{"compound": "CH₃ on the bare (101) surface of anatase TiO₂", "system": "coverage 0.86 per nm², intact", "method": "r2SCAN+rVV10", "remark": "not checked against measurements; a self-trapped state could be lower; the gap nearly closes, so it's sensitive to the cell and method", "binding energy to the surface (negative if bound) [eV]": -1.27}
{"compound": "interstitial La in amorphous SiO₂", "system": "charge +3, Fermi level at mid-gap, mean over cells' lowest sites", "method": "HSE06 on r2SCAN geometries", "remark": "not checked against measurements; a learned potential made the glass", "solution energy (atomic La reference) [eV]": -4.61}
{"compound": "CH₃CH(ads) on W(110)", "method": "RPBE//rev-vdW-DF2", "remark": "the same calculation in rev-vdW-DF2 missed its lab check", "energy of formation from CH₄(g) and H₂(g) [eV]": 1.48}
{"compound": "H-passivated Si(111) with a single H on every outermost Si atom", "system": "reaction Si-H* + InMe3 → Si-InMe2* + CH4 (ligand exchange on a hydrogen-ended surface), 1.15 nm² cell", "method": "transition-state theory on rev-vdW-DF2//r2SCAN+rVV10", "remark": "not checked against measurements", "log10 of the rate constant (s⁻¹) for reaction from the adsorbed state at 300 °C": 2.4, "log10 of the rate constant (s⁻¹) for reaction from the adsorbed state at 400 °C": 3.8}
{"compound": "the gas-phase ion-pair formation e⁻ + Hdmamp → (CH3)2NCH2C(CH3)2⁺ (rearranged) + OH⁻ + e⁻", "system": "parent molecule: 1-dimethylamino-2-methyl-2-propanol", "method": "ωB97M-V//ωB97X-D3(BJ)", "remark": "not checked against measurements", "reaction threshold energy from thermochemistry at 0 K [eV]": 7.74}
{"compound": "gaseous Ta(NMe2)2", "system": "name: bis(dimethylamido)tantalum", "method": "ωB97M-V//ωB97X-D3(BJ)", "remark": "not checked against measurements; a ground state's spin is unsure; spin-contaminated", "IE_ad [eV]": 5.77}
{"compound": "gas-phase reaction GaCl3(OH2) → GaCl3 + H2O", "method": "CCSD(T)//PBE0-D3(BJ)", "bond strength as the dissociation enthalpy at T = 298 K [kJ/mol]": 77.1}
{"compound": "amorphous 1:3:2 indium-gallium-zinc oxide", "system": "O atom (bonded to 2 Ga and 1 Zn at 1.83 to 2.00 Å), defect-free, quenched sample 2", "method": "r2SCAN", "remark": "such values missed their lab check; a learned potential made the glass", "¹⁷O quadrupole coupling constant (C_Q) [MHz]": 5.35, "asymmetry parameter of the nuclear quadrupole interaction": 0.42}
{"compound": "a-Si₃N₄ with 4.3 NH₂/nm² and 4.3 NH/nm²", "system": "reaction Ru(tmm)(CO)3 → Ru(tmm)(CO)2* + CO (Ru(tmm)(CO)3 = tricarbonyl(trimethylenemethane)ruthenium) at a full inhibitor layer of acetylacetone (enol) (bound by Hacac + NH2* → C5H7O2* + NH3; 3.4 per nm²), less one molecule per cell,, 1.16 nm² cell", "method": "rev-vdW-DF2//r2SCAN+rVV10", "remark": "not checked against measurements; from a constrained structure, not a true saddle; its edge-sharing tetrahedra may be unusually reactive; one patch of a glass that a learned potential made; the slab has a lower form", "saddle-point energy relative to the isolated reactants [eV]": 1.34, "activation barrier relative to the adsorbed state [eV]": 1.92, "transition-state energy difference between the inhibited and uninhibited surfaces (inhibited − uninhibited, each at its best site) [eV]": 0.35}
{"compound": "hydroxylated monoclinic HfO₂(1̄11) slab carrying 2.3 bridging and 2.3 terminal OH groups per square nanometer", "system": "band of the Hf-O stretch of OH bonded to Hf (one mode per cell) at the reacting site before the step (O)2HfCl2* + H2O → (O)2HfCl(OH)* + HCl (earlier: HfCl4 binds at O-H and loses Cl as HCl, then the grafted group loses Cl as HCl to another O-H), 1.3 nm² cell", "method": "PBEsol", "remark": "not checked against measurements; rough, from few k-points", "integrated IR absorption intensity per cell, summed over both in-plane polarisations [km/mol]": 8.4}
{"compound": "amorphous oxide of In and Zn in the atomic ratio 1:2", "system": "O atom (neighbours Zn at 1.96 Å (which has 4 O), In at 2.13 Å (5 O), Zn at 2.18 Å (5 O), In at 2.20 Å (5 O); 2.79 Å from the defect) at an O vacancy (charge +1; the missing O was bonded to 3 In and 2 Zn; nearest metals Zn at 1.8 Å, In at 2.2 Å, In at 2.4 Å, Zn at 2.5 Å and In at 2.7 Å)", "method": "LAK on r2SCAN geometries", "remark": "a learned potential made the glass; it may ionize in a larger cell; this form is never the stable one in HSE06", "Ns↑ − Ns↓ in the atom's PAW sphere [electrons]": 0.005, "np↑ − np↓ within the atomic PAW sphere [electrons]": 0.036}
{"compound": "reaction W(PF₃)(g) + e⁻ → W⁺(g) + PF₃⁻(g) + e⁻", "method": "ωB97M-V//ωB97X-D3(BJ)", "remark": "not checked against measurements; a ground state's spin is unsure", "reaction threshold energy from thermochemistry at 0 K [eV]": 8.73}
{"compound": "chlorine adatom on the clean InAs (110) surface", "system": "coverage 0.64 per nm²", "method": "r2SCAN+rVV10", "remark": "a self-trapped state could be lower; the gap nearly closes, so it's sensitive to the cell and method", "surface deformation energy [eV]": 0.34, "interaction energy of the deformed adsorbate and surface [eV]": -2.82, "change in nonlocal dispersion energy on adsorption [eV]": -0.10, "ΔZPE_ads [eV]": 0.02, "highest harmonic ν̃ of the adsorbate [cm-1]": 304}
{"compound": "MoCl₄ + (CH₃)₃CNH₂ → Mo((CH₃)₃CNH)Cl₃ + HCl (protonolysis, gas phase)", "method": "ωB97X-D3(BJ)", "length of the newly formed Mo–N bond in the first product [Å]": 1.86, "Mayer's bond order for the new molybdenum-nitrogen bond in the first-listed product": 1.25, "Hirshfeld charge q(Mo) in the first product [e]": 0.61, "H–Cl internuclear separation for the new bond in the second-listed product [Å]": 1.28, "Mayer bond order (MBO) of the newly formed H–Cl bond in the second product": 0.99}
{"compound": "P42/nmc-phase Hf₀.₅Zr₀.₅O₂ whose cation sites are 9.38% Sr and whose O sites are 4.69% vacant, the vacancies compensating the dopant", "system": "stress-free, one quasi-random Zr15Hf14Sr3O61 cell", "method": "PBEsol", "remark": "not checked against measurements; the tetragonal cell is distorted, and is tetragonal only on average; nearer to cubic than to tetragonal", "calculated E_gap (counting any defect levels) [eV]": 3.8}
{"compound": "CH adsorbed on Si-terminated C49-TiSi2(021) (axes a < c < b)", "method": "optB88-vdW//rev-vdW-DF2", "remark": "the same calculation in rev-vdW-DF2 missed its lab check", "energy of formation from CH₄(g) and H₂(g) [eV]": 0.67}
{"compound": "N on As's site in free-standing monolayer arsenene (buckled honeycomb)", "method": "dielectric-dependent range-separated hybrid r2SCAN", "remark": "a charge is only barely stable", "stable charge state at midgap Fermi level [e]": 0.00, "upper end of the range of stable charges [e]": 1, "stable charge state, min. [e]": -1}
{"compound": "gaseous AsH2(SH)", "method": "PBE0-D3(BJ)", "molecular dipole [D]": 1.04, "energy of the highest occupied molecular orbital [eV]": -7.33, "calculated ΔE_HOMO-LUMO [eV]": 6.34, "zero-point vibrational correction [kJ/mol]": 65.5, "standard molar entropy S°_m(298 K) [J/(mol K)]": 282, "strongest infrared absorption peak, harmonic wavenumber [cm-1]": 2189}
{"compound": "gaseous Ta(SiMe3)Cl4", "system": "name: tetrachloro(trimethylsilyl)tantalum", "method": "ωB97M-V//ωB97X-D3(BJ)", "ΔE_relax (cation, neutral geometry → rearranged cation geometry) [eV]": -1.88, "energy change on structural relaxation of the anion after vertical electron attachment [eV]": -0.44}
{"compound": "Sc(N(CH₃)₂) fragment adsorbed on the (111) surface of Al₃Sc terminated by both aluminum and scandium", "method": "rev-vdW-DF2", "remark": "this method missed its lab check", "E_form using solid Sc and CH₄, NH₃ and H₂ gases as references [eV]": 0.62}
{"compound": "gaseous Mg(CF3)Cl", "system": "name: chloro(trifluoromethyl)magnesium", "method": "B2GP-PLYP-D3(BJ)//ωB97X-D3(BJ)", "remark": "not checked against measurements", "vertical ionization energy [eV]": 11.07, "IE_ad [eV]": 9.95, "vertical electron affinity (VEA) [eV]": 0.42, "adiabatic electron affinity [eV]": 1.22, "VDE of the anion [eV]": 1.98}
{"compound": "H/Ru(0001) (1 ML, fcc hollow)", "system": "Sn atom (in C6H18N3Sn; bonded to 3 N, and to Ru of the surface) of reacted Sn(NMe2)4 (split into C6H18N3Sn (on Ru) and C2H7N (with H from the slab, with no bond to the surface)), coverage 0.99 per nm²", "method": "r2SCAN ΔSCF on r2SCAN+rVV10 geometries", "remark": "its lab check passed, but had no case like this; its calibration, in a metal, may not carry over; other products may be lower", "Sn 3d5/2 XPS peak position on a Fermi-referenced binding-energy scale calibrated with one measured line [eV]": 485.25}
{"compound": "t-Te", "system": "substitutional I atom (ITe)", "method": "r2SCAN+rVV10 with HSE06 band edges", "remark": "this method missed its lab check", "q_max (stable charge states) [e]": 1, "lowest charge state that is stable [e]": 0.00}
{"compound": "wurtzite AlN", "space_group": "P63mc", "system": "Si on N's site", "method": "DD-RSH-CAM", "remark": "a further charge may be stable; this method missed its lab check", "q_max (stable charge states) [e]": 5, "lowest charge state that is stable [e]": -1}